First-principles data

1. Si, niobium interstitial defect, charge 0, spin 1/2, about C3v symmetry, nucleus: Nb with 10 Si at 2.45 to 2.81 Å, part of the defect and with the most spin: DD-PBE0 on HSE06 geometries (remark: not checked against measurements; sensitive to the k-mesh) eQV_zz/h of the ⁹³Nb nucleus -18.2 MHz
2. alpha-quartz SiO2 [P3221], Nb on Si's site, charge 0, spin 1/2, about C2 symmetry, nucleus: Nb with 4 O at 1.89 to 1.90 Å, part of the defect and with the most spin: PBEsol on HSE06 geometries (remark: not checked against measurements) eQV_zz/h of the ⁹³Nb nucleus -34.5 MHz
3. monoclinic HfO2, niobium atom occupying a hafnium lattice site, charge -1, spin 1, about C1 symmetry, nucleus: Nb with 7 O at 2.11 to 2.28 Å, part of the defect and with the most spin: HSE (remark: not checked against measurements) eQV_zz/h of the ⁹³Nb nucleus 44.6 MHz, η 0.84